Simulation summary

DFT (r2SCAN) run on monoclinic ZrPbO4 (P2/c) finished: hole self-trapping energy = 0.498 eV, energy of the self-trapped hole level above the valence band maximum = 1.42 eV
r²SCAN+rVV10 run on cubic ordered Cd0.75Zn0.25S (P-43m) (remark: no self-trapped carrier was found) finished: hole self-trapping energy = 0.00 eV
r²SCAN+rVV10 run on MgCdZn2Se4 (I-42m) (remark: no self-trapped carrier was found) finished: hole self-trapping energy = 0.00 eV
DFT (r2SCAN) run on monoclinic In4Ge2O9HF3 (Pc) finished: hole self-trapping energy = 0.911 eV, energy of the self-trapped hole level above the valence band maximum = 2.24 eV
DFT (r2SCAN) run on monoclinic Al2Cu2SeS3 (C2) (remark: no self-trapped carrier was found) finished: hole self-trapping energy = 0.00 eV
r²SCAN+rVV10 run on trigonal K2SeO3 (P-3) finished: hole self-trapping energy = 0.784 eV, energy of the self-trapped hole level above the valence band maximum = 1.94 eV
r²SCAN+rVV10 run on rhombohedral AlZnAsS (R3m) (remark: no self-trapped carrier was found) finished: hole self-trapping energy = 0.00 eV
DFT (r2SCAN) run on monoclinic Ti3GeO8 (P2/m) finished: hole self-trapping energy = 0.14 eV, energy of the self-trapped hole level above the valence band maximum = 0.90 eV, depth of the self-trapped hole level on O = 0.90 eV
DFT (r2SCAN) run on monoclinic SnZrO4 (P2/c) finished: hole self-trapping energy = 0.73 eV, energy of the self-trapped hole level above the valence band maximum = 1.95 eV, depth of the self-trapped hole level on O = 1.95 eV
DFT (r2SCAN) run on monoclinic Al2Ag2Se3S (C2) (remark: no self-trapped carrier was found) finished: hole self-trapping energy = 0.00 eV
DFT (r2SCAN) run on zinc blende boron phosphide (remark: no self-trapped carrier was found) finished: hole self-trapping energy = 0.00 eV
r²SCAN+rVV10 run on GeS2 (P42/nmc) (remark: no self-trapped carrier was found) finished: hole self-trapping energy = 0.00 eV
DFT (r2SCAN) run on monoclinic Mg3SeS2 (Cc) finished: hole self-trapping energy = 0.31 eV, energy of the self-trapped hole level above the valence band maximum = 0.90 eV
DFT (r2SCAN) run on tetragonal InCu2BSe4 (I-4) (remark: no self-trapped carrier was found) finished: hole self-trapping energy = 0.00 eV
r²SCAN+rVV10 run on tetragonal BeZnSe2 (I-42d) (remark: no self-trapped carrier was found) finished: hole self-trapping energy = 0.00 eV
r²SCAN+rVV10 run on cubic ordered Mg0.25Cd0.75Se (P-43m) (remark: no self-trapped carrier was found) finished: hole self-trapping energy = 0.00 eV